DFT results

CuSiO₃·H₂O dioptase
functional: BLYP
spin moment per Cu atom: 0.59 Bohr magnetons